{"compound": "Ga2Nb5Sb", "space_group": "I4/mcm", "system": "(100) facet", "method": "the study of adsorption in HSE06 (starting from r2SCAN's structures)", "adsorption energy E_ads of O at the HSE06 level [eV]": -2.453}
{"compound": "Zr5Sb3Se", "space_group": "P6_3/mcm", "system": "(11-22) facet", "method": "r²SCAN", "vacuum work function [eV]": 3.9}
{"compound": "FeSi4P4", "space_group": "P1", "system": "temperature: 300", "method": "r²SCAN", "r2SCAN BTE lattice thermal conductivity along c at 300 K [W/m·K]": 45.58}
{"compound": "Ti4GeN3", "space_group": "P63/mmc", "system": "(10-10) surface", "method": "r²SCAN", "r²SCAN adsorption energy E_ads of molecularly adsorbed H2 [eV]": -0.23}
{"compound": "Hf4InN3", "space_group": "P6_3/mmc", "method": "r²SCAN", "surface energy γ of the lowest-energy face in its most stable termination at the nitrogen-rich limit [J/m²]": 1.11, "work function of the most stable termination of the lowest-energy surface in the N-rich limit [eV]": 4.01}
{"compound": "ScMn2O5", "space_group": "Cmcm", "method": "r²SCAN", "mean atomic volume [Å³ per atom]": 11}
{"compound": "MgBe2Te3", "space_group": "Cmc21", "method": "HSE06", "calculated minimum vertical gap between the valence and conduction bands [eV]": 3.35, "calculated SOC-corrected band gap [eV]": 2.85}
{"compound": "Al2Fe3Si3", "space_group": "P-1", "method": "r²SCAN", "ΔH_f [eV/atom]": -0.3}
{"compound": "RbUO3Br", "space_group": "P21/m", "method": "r2SCAN+rVV10", "ΔH_f [eV/atom]": -2.8}
{"compound": "ScInS2", "space_group": "P63/mmc", "method": "r²SCAN", "ΔH_f [eV/atom]": -1.5}
{"compound": "CdLaCsTe3", "space_group": "Cmcm", "method": "r2SCAN+rVV10", "lowest formation energy of an A_B + B_A antisite defect pair [eV]": 2.05}
{"compound": "GaPt3La2Si4", "space_group": "Ibam", "method": "r²SCAN", "mass per unit volume [g/cc]": 9.46, "formation energy with respect to competing phases [meV atom⁻¹]": 10, "crystal binding energy relative to isolated atoms [eV/atom]": 5.70, "DOS at the Fermi level [per eV per atom]": 0.21}